Calculated properties

formula	symmetry	method	V/N [Å^3/atom]
AcCuSeO₆	P312	DFT-r2SCAN	13.0